DFT results

crystal & symmetry & case & theory & mean atomic volume [Å^3/atom] \\
\hline
HfCoNi2Si4 & Pm & - & r²SCAN & 13.1 \\
tetragonal CdZn4Se5 & I-4m2 & -0.8% uniaxial strain along [110] & Stillinger-Weber (force field) & 23.6 \\
tetragonal LiAlSn2As4 & I-4 & at 3 GPa & PBE+D3(BJ) & 24.1 \\
orthorhombic SnPb3SSe2Te & Pmm2 & - & PET-OMat-S (machine-learned potential) & 30.1 \\